Zn2RhLa6 (P-62m)
functional: HSE06 hybrid DFT
density of states within about 0.4 eV of the Fermi level: 1.011 states/eV per atom

SrLa2Cu6 (P6/mmm), (10-10) surface, 19.1 Å film
functional: GGA-PBEsol
surface energy: 1.27 J/m²

NbHfSeTe3 (Pm), neutral niobium on the tellurium site (Nb_Te) (site 2 of 3), 24-atom supercell, elemental reference states
functional: vdW-DF-C09
remark: doubtful: it includes the strain energy of another functional's geometry
formation energy: 3.49 eV

(101)-oriented anatase TiO2 surface, thickness t = 14.0 Å
functional: TASK
calculated band gap: 3.32 eV
measured: bulk TiO2 (anatase, I41/amd): band gap = 3.2 eV

RhMn2NiSe8 (C2/m)
functional: GGA-PBEsol
remark: not the ground state; doubtful: it includes the strain energy of another functional's geometry
energy of mixing from RhNi3Se8 and RhMn3Se8 in the P-3m1 structure: 17.79 meV/atom

(010)-oriented CoAuNa2O4 surface (Amm2), thickness t = 9.0 Å
functional: r2SCAN meta-GGA
remark: not the ground state
ionization potential: 4.26 eV

Fe8VHf3 (R3m)
functional: r2SCAN meta-GGA
remark: doubtful
lattice constant a: 4.926 Å
lattice constant c: 24.10 Å

(101)-oriented In2Ba3O4S2 surface (I4/mmm), thickness t = 8.4 Å
functional: SevenNet-0 (machine-learned potential)
surface energy: 0.60 J/m²

Sc6SiSe3S2 (C2/m), titanium substitutional on scandium (Ti_Sc) (site 2 of 2), substituted fraction x = 1/18
functional: r2SCAN+D3(BJ)
remark: doubtful: it includes the strain energy of another functional's geometry
substitution energy: 1.47 eV

Zn2OS (I-42d)
functional: WC
mean electron effective mass: 0.15 electron masses

Zn3Hg3SeS3Te2 (Cm)
functional: PET-OMat-S (machine-learned potential)
transverse speed of sound in a polycrystal: 1.716 km/s
elastic Debye temperature: 190.4 K

Al3Cu2Ag3 (R3m)
functional: GGA-PBEsol
volume: 15.1 Å³ per atom

Ga5YLa4 (P4/mmm)
functional: PET-OMat-S (machine-learned potential)
volume: 26.1 Å³ per atom

Tl2PdBr2Cl4 (I4/mmm), zinc substitutional on thallium (Zn_Tl), substituted fraction x = 1/8
functional: GGA-PBEsol
mean distance from the doped site to its 12 nearest neighbours: 3.283 Å
change in volume per atom: -0.254 %

ZrTiGe4O12 (C2), neutral Li interstitial, 36-atom cell
functional: AM05
net spin moment of the cell: 1 μB
largest spin moment on one atom: 0.706 μB

ReSTe (F-43m)
functional: N12
calculated gap between filled and empty levels: 0.065 eV